Calculated properties

BaGeP2 (I-42d, tetragonal) was studied in DFT (PBEsol), where its minimum optical phonon frequency ω_min at the Γ point (imaginary modes negative) equals 69.43 cm⁻¹.